Simulation summary

B4 MgSe, (11-20) surface plane, 4.2-Å-thick slab
functional: DFT-PBEsol
CBM depth below vacuum: 3.3 eV

Mo4Se5STe2, sheet
functional: DFT (LDA)
remark: doubtful
CBM depth below vacuum: 3.9 eV

BAs (P6_3/mmc), nanosheet, 1-layer slab
functional: hybrid DFT (HSE06)
CBM depth below vacuum: 4.0 eV

α-PbF2 (Pnma), (010) surface, 3.9 Å film
functional: PBE0@PBE
CBM depth below vacuum: 1.6 eV

WMoO4, nanosheet
functional: hybrid DFT (HSE06)
CBM depth below vacuum: 5.5 eV

GaAlNP (P3m1), (11-20) surface plane, 3.5-Å-thick slab
functional: LAK
CBM depth below vacuum: 2.9 eV

Mo3Te2Se4, sheet
functional: DFT-PBE
CBM depth below vacuum: 3.8 eV

BiSbSTe2 (R3m), nanosheet, 3L
functional: HSE06@PBE
remark: doubtful
CBM depth below vacuum: 4.2 eV

MoS2, Fe_Mo defect in a sheet, x_Fe = 25%
functional: rSCAN
CBM depth below vacuum: 5.3 eV

SnCdSeTe (R3m), (11-20) surface plane, 6.5-Å-thick slab
functional: r²SCAN+SOC
CBM depth below vacuum: 3.5 eV

BaCO3 (C2/m), (100) surface plane, 10.1-Å-thick slab
functional: DFT-PBE
CBM depth below vacuum: 1.4 eV

GaAlN2 (R3m), (11-20) surface plane, 7.8-Å-thick slab
functional: HSE06@PBE
CBM depth below vacuum: 3.3 eV

Mg5ZnO6 (C2/m), (100) surface plane, 13.6-Å-thick slab
functional: PW91
CBM depth below vacuum: 2.4 eV

Ga2AlN3 (P3m1), (11-20) surface plane, 6.4-Å-thick slab
functional: WC
CBM depth below vacuum: 3.9 eV

CdZn2SeTe2 (P3m1), (11-20) surface plane, 4.3-Å-thick slab
functional: hybrid DFT (HSE06)
CBM depth below vacuum: 2.9 eV

α-cristobalite SiO2 (P4_12_12), (001) surface plane, 5.2-Å-thick slab
functional: HSE06@PBE
CBM depth below vacuum: 4.2 eV
observed: SiO2 (phase not stated): electron affinity 0.9 eV

InN (F-43m), (110) surface, 10.6 Å film
functional: DFT-PBEsol
CBM depth below vacuum: 4.9 eV
observed: InN (P63mc): electron affinity 5.7 eV

BiSbSeTe2, neutral Te vacancy (site 3 of 4) in a sheet, 20-atom cell
functional: HSE06@PBE
remark: doubtful
CBM depth below vacuum: 4.3 eV

BiSeCl (Pnma), (001) surface, 11.2 Å film
functional: PBE+D4
CBM depth below vacuum: 4.2 eV

AlSb (F-43m), (110) surface, 13.1 Å film
functional: DFT-PBEsol
CBM depth below vacuum: 4.3 eV
observed: electron affinity 3.65 eV (single crystal, (110) face, photoelectric threshold minus gap)

GeSiO4 (P2/c), (001) surface plane, 4.7-Å-thick slab
functional: HSE06@PBE
CBM depth below vacuum: 3.2 eV

SrSnO2, nanosheet
functional: DFT-PBE
remark: doubtful
CBM depth below vacuum: 0.9 eV

MgZnCl4 (C2/m), nanosheet, 1-layer slab
functional: PBE+D3
CBM depth below vacuum: 3.5 eV

zinc-blende CdS, (110) surface plane, 16.8-Å-thick slab
functional: HSE06@PBE
CBM depth below vacuum: 4.5 eV
observed: CdS (P63mc): electron affinity 4.5 eV (approximate value)